{"formula": "Sr2InVS6", "sg": "Pmm2", "case": "at 4 GPa", "xc": "DFT-PBEsol", "lattice constant a [Å]": 4.372, "lattice constant b [Å]": 8.041, "lattice constant c [Å]": 6.301, "density [g/cm³]": 3.999, "mean distance to the nearest neighbour [Å]": 2.414, "shortest distance from V to its first shell of neighbours [Å]": 2.125}